Relaxed structures from a DFT study of the ligand transfer F* + HI → I* + HF, which hands I to a top Hf atom (originally bonded to 5 F and 3 O) on fluorinated monoclinic HfO2(-111), with 18.3 F per nm²

They can include metastable forms and reference structures, such as a clean host or a free molecule. Learned potentials proposed many of the starting structures, and made any amorphous part.

A slab (F48HHf36IO48), relaxed in r2SCAN+rVV10 with the first 48 atoms held:
134
Lattice="11.8704 0 0 -4.9449 11.0328 0 0 0 25" pbc="T T F"
F 9.338 1.95 6.002
F 3.736 5.632 6
F -1.868 9.308 6
F 6.496 1.331 6.55
F 0.893 5.012 6.549
F 7.156 8.689 6.55
F 2.478 2.904 6.79
F 8.741 6.584 6.793
F 3.136 10.257 6.793
F -0.059 2.375 6.91
F 6.208 6.051 6.912
F 0.603 9.726 6.913
F 7.902 3.656 7.112
F 2.297 7.333 7.113
F -3.308 11.009 7.113
F 10.588 0.273 7.436
F 4.982 3.952 7.436
F -0.624 7.63 7.437
O 4.238 0.622 7.831
Hf 9.644 2.478 7.787
O -1.368 4.301 7.831
Hf 4.039 6.155 7.787
O 4.898 7.978 7.832
Hf -1.566 9.832 7.787
Hf 6.326 0.195 8.047
Hf 0.721 3.875 8.045
Hf 6.986 7.552 8.046
Hf 3.796 2.488 8.232
Hf -1.809 6.166 8.234
Hf 4.457 9.844 8.233
F 8.348 0.873 8.5
F 2.743 4.551 8.499
F -2.862 8.229 8.502
Hf 0.484 0.349 8.714
Hf 6.749 4.027 8.713
Hf 1.143 7.705 8.713
F 1.806 2.053 8.871
O 5.873 2.157 8.941
F 8.072 5.729 8.873
O 0.267 5.835 8.941
F 2.467 9.407 8.875
O 6.533 9.512 8.942
O -0.677 2.062 9.205
O 5.588 5.74 9.205
O -0.017 9.419 9.206
O 8.494 3.226 9.455
O 2.889 6.904 9.455
O -2.716 10.583 9.456
O 3.812 2.911 10.169
O -1.794 6.594 10.168
O 4.473 10.267 10.18
O 6.608 0.205 10.491
O 0.994 3.877 10.473
O 7.258 7.562 10.482
O 0.21 0.251 10.818
O 6.478 3.925 10.816
O 0.871 7.608 10.815
Hf 5.502 1.973 11.091
Hf -0.101 5.649 11.085
Hf 6.16 9.33 11.102
O 4.21 0.42 11.267
Hf -0.293 2.312 11.296
O -1.398 4.097 11.258
Hf 5.972 5.99 11.295
O 4.87 7.775 11.279
Hf 0.371 9.669 11.3
O 9.631 1.684 11.538
Hf 8.532 3.473 11.508
O 4.025 5.36 11.527
Hf 2.922 7.143 11.511
O -1.575 9.041 11.539
Hf -2.679 10.827 11.514
Hf 8.352 0.124 11.734
Hf 2.739 3.809 11.711
Hf -2.864 7.486 11.711
O 1.762 1.852 11.984
O 8.024 5.531 11.98
O 2.428 9.201 11.991
O 1.634 5.577 12.323
O -3.961 9.261 12.336
O 7.248 1.9 12.35
O 4.431 2.868 12.633
O -1.174 6.534 12.633
O 5.09 10.215 12.673
O -0.255 2.582 13.346
O 5.996 6.221 13.349
O 0.411 9.926 13.35
O 2.643 0.05 13.611
O 8.909 3.732 13.6
O 3.287 7.365 13.605
O -3.233 7.293 13.845
F 0.165 0.075 13.92
O 2.367 3.631 13.851
F 6.434 3.73 13.938
F 0.82 7.411 13.931
O 3.028 10.965 13.88
Hf 1.49 1.77 14.078
Hf 7.753 5.441 14.08
Hf 2.15 9.105 14.082
F 5.483 1.241 14.316
F -0.109 4.903 14.32
F 6.182 8.55 14.306
Hf 4.435 3.293 14.578
Hf -1.164 6.957 14.571
Hf 5.126 10.641 14.623
Hf 7.53 1.917 14.698
Hf -3.664 9.258 14.743
Hf 1.921 5.594 14.752
O 9.609 1.488 14.903
O -1.571 8.833 14.929
Hf -1.41 3.311 15.032
O 4.003 5.162 14.975
Hf 4.859 6.982 15.032
Hf -0.74 10.666 15.043
F 3.943 9.119 15.32
F 3.237 1.834 15.379
F -2.356 5.495 15.376
F 0.325 2.108 15.685
F 6.609 5.812 15.689
F 1.012 9.487 15.693
F 8.319 3.372 15.897
F 2.704 7.073 15.916
F -2.834 10.714 15.924
F 5.732 2.921 16.029
F 0.165 6.555 16.014
F 6.574 10.167 15.968
F 7.274 0.824 16.226
F 1.749 4.44 16.242
F 8.097 8.083 16.232
F 4.533 0.161 16.825
F -1.099 3.81 16.824
F 5.185 7.509 16.82
I 4.389 10.995 18.159
H 5.751 10.266 18.639

A slab (F48HHf36IO48), relaxed in r2SCAN+rVV10 with the first 48 atoms held:
134
Lattice="11.8704 0 0 -4.9449 11.0328 0 0 0 25" pbc="T T F"
F 9.338 1.95 6.002
F 3.736 5.632 6
F -1.868 9.308 6
F 6.496 1.331 6.55
F 0.893 5.012 6.549
F 7.156 8.689 6.55
F 2.478 2.904 6.79
F 8.741 6.584 6.793
F 3.136 10.257 6.793
F -0.059 2.375 6.91
F 6.208 6.051 6.912
F 0.603 9.726 6.913
F 7.902 3.656 7.112
F 2.297 7.333 7.113
F -3.308 11.009 7.113
F 10.588 0.273 7.436
F 4.982 3.952 7.436
F -0.624 7.63 7.437
O 4.238 0.622 7.831
Hf 9.644 2.478 7.787
O -1.368 4.301 7.831
Hf 4.039 6.155 7.787
O 4.898 7.978 7.832
Hf -1.566 9.832 7.787
Hf 6.326 0.195 8.047
Hf 0.721 3.875 8.045
Hf 6.986 7.552 8.046
Hf 3.796 2.488 8.232
Hf -1.809 6.166 8.234
Hf 4.457 9.844 8.233
F 8.348 0.873 8.5
F 2.743 4.551 8.499
F -2.862 8.229 8.502
Hf 0.484 0.349 8.714
Hf 6.749 4.027 8.713
Hf 1.143 7.705 8.713
F 1.806 2.053 8.871
O 5.873 2.157 8.941
F 8.072 5.729 8.873
O 0.267 5.835 8.941
F 2.467 9.407 8.875
O 6.533 9.512 8.942
O -0.677 2.062 9.205
O 5.588 5.74 9.205
O -0.017 9.419 9.206
O 8.494 3.226 9.455
O 2.889 6.904 9.455
O -2.716 10.583 9.456
O 3.811 2.911 10.169
O -1.793 6.594 10.169
O 4.473 10.267 10.178
O 6.606 0.204 10.488
O 0.994 3.878 10.474
O 7.259 7.561 10.48
O 0.21 0.251 10.818
O 6.477 3.925 10.816
O 0.871 7.607 10.815
Hf 5.502 1.973 11.091
Hf -0.101 5.649 11.086
Hf 6.162 9.329 11.099
O 4.211 0.42 11.268
Hf -0.293 2.312 11.297
O -1.397 4.097 11.26
Hf 5.972 5.989 11.295
O 4.87 7.775 11.276
Hf 0.371 9.668 11.299
O 9.63 1.684 11.537
Hf 8.532 3.472 11.509
O 4.024 5.361 11.528
Hf 2.922 7.145 11.512
O -1.576 9.041 11.538
Hf -2.679 10.826 11.514
Hf 8.35 0.125 11.728
Hf 2.738 3.809 11.712
Hf -2.865 7.486 11.712
O 1.761 1.852 11.985
O 8.023 5.531 11.98
O 2.425 9.202 11.99
O 7.247 1.9 12.347
O 1.635 5.579 12.327
O -3.962 9.26 12.335
O 4.43 2.869 12.633
O -1.174 6.535 12.634
O 5.091 10.216 12.665
O -0.257 2.574 13.347
O 5.995 6.221 13.349
O 0.407 9.921 13.352
O 2.645 0.05 13.61
O 8.912 3.734 13.601
O 3.296 7.38 13.606
O -3.235 7.293 13.845
F 0.166 0.068 13.927
O 2.365 3.627 13.853
F 6.434 3.728 13.939
F 0.823 7.407 13.935
O 3.027 10.964 13.869
Hf 1.489 1.766 14.081
Hf 7.753 5.44 14.08
Hf 2.15 9.106 14.086
F 5.478 1.236 14.308
F -0.111 4.898 14.32
F 6.171 8.552 14.304
Hf 4.436 3.289 14.576
Hf -1.164 6.956 14.573
Hf 5.119 10.638 14.61
Hf 7.525 1.908 14.707
Hf -3.671 9.253 14.748
Hf 1.917 5.586 14.757
O 9.607 1.483 14.904
O -1.579 8.831 14.935
Hf -1.413 3.306 15.035
O 4.001 5.158 14.974
Hf 4.857 6.98 15.033
Hf -0.743 10.662 15.04
F 3.93 9.143 15.349
F 3.238 1.833 15.381
F -2.359 5.497 15.379
F 0.324 2.108 15.687
F 6.605 5.805 15.689
F 1.003 9.476 15.694
F 8.32 3.361 15.903
F 2.706 7.068 15.914
F -2.848 10.718 15.919
F 5.74 2.904 16.025
F 0.166 6.548 16.015
F 6.55 10.162 15.975
F 7.275 0.791 16.212
F 1.747 4.433 16.247
F 8.082 8.079 16.233
F 4.527 0.157 16.823
F -1.1 3.815 16.824
F 5.186 7.511 16.817
I 9.671 0.041 18.294
H 8.286 0.824 18.567
